DFT results

Compound, Symmetry, Method, Magnetic moment [μB per atom]
V₈N, "P4₂/mnm, No. 136", r²SCAN, 0.00
LaCuTeS, "P2₁/c, No. 14", r2SCAN+rVV10, 0.00